Simulation summary

When Li2SrPuBr8 [P-1] is calculated with r2SCAN+rVV10, the closest Li–Br contact distance is 2.49 Å, the closest Pu–Br contact distance is 2.72 Å and the closest Sr–Br contact distance is 2.99 Å.